Q: What does r2SCAN+rVV10 give for tetragonal Cu2BaSb3 [I4/mmm]?
A: The states at the Fermi level is 0.24 per eV per atom.

Task: estimate the DFT (r2SCAN) result for trigonal Ti3PdS6 [P-31c].
Answer: states at the Fermi level 0.29 per eV per atom

Q: What does DFT (r2SCAN) give for monoclinic RhRu3La8 [Cm]?
A: The states at the Fermi level is 0.74 per eV per atom.

Q: What does DFT (r2SCAN) give for monoclinic Zn9Cu3Zr [C2/m]?
A: The states at the Fermi level is 0.29 per eV per atom.

Q: What does DFT (r2SCAN) give for monoclinic Ga2RuSc [P2_1/m]?
A: The states at the Fermi level is 0.42 per eV per atom.

Task: estimate the DFT (r2SCAN) result for Mg3In2Ga2 [P-1].
Answer: states at the Fermi level 0.35 per eV per atom

Task: estimate the DFT (r2SCAN) result for rhombohedral Zn15Co2La2 [R-3m].
Answer: states at the Fermi level 0.35 per eV per atom

Task: estimate the DFT (r2SCAN) result for monoclinic MnCo4S8 [C2/m].
Answer: states at the Fermi level 0.37 per eV per atom